With r2SCAN+rVV10, we obtain for the etch step *GaCl2 + Cl2(g) → *GaCl2-Cl + Cl (on 1 N), where Cl is shared with Ga (Cl2 splitting its Cl-Cl bond; once the site has reacted with 2 Cl2) on GaN(10-10) (clean surface) (computational cell spanning 0.99 nm² in the surface plane) (remark: the reference surface relaxed to a lower form; the saddle covers only a later part of the step; the site starts with other ligands than the equation's) a Ga-Cl distance at the transition state (a bond that the reaction forms) of 2.88 Å and a TS bond distance of the Cl–Cl bond cleaved in the reaction of 3.33 Å.